{"compound": "GaPd9Sc2", "space_group": "P4/mmm", "method": "PBEsol", "average volume per atom [Å³/atom]": 15}
{"compound": "Mo3V", "space_group": "Fm-3m", "system": "at a pressure of 5 GPa", "method": "LDA", "average volume per atom [Å³/atom]": 14}